1. Ni2Ge (P63/mmc), Au_Ni (14-fold site), 1 out of 24: HSE06 hybrid DFT substitutional energy 0.98 eV
2. Cu3BiSe4 (I-42m), W_Bi, 1 out of 4: PET-OMAD-S (machine-learned potential) substitutional energy 0.77 eV
3. ScCu2O4 (I41/a), neutral V_O, 28-atom supercell: r2SCAN meta-GGA max. displacement of host atoms 0.260 Å
4. Mg3Zn8Al (R3m), Ca_Mg (next to 1 Al, 3 Mg and 12 Zn), x_Ca = 16.7%: r2SCAN meta-GGA electronic DOS in a window of about ±0.4 eV centered on the Fermi energy 0.302 states/eV per atom